Calculations on rhombohedral NiCrF6 in R-3, No. 148 with r2SCAN meta-GGA yield a max. atomic moment of 1.79 μ_B, a magnetisation μ_0M of 0.00 T and an energy of the lowest non-ferromagnetic order relative to the ferromagnetic state of -87 meV per magnetic atom.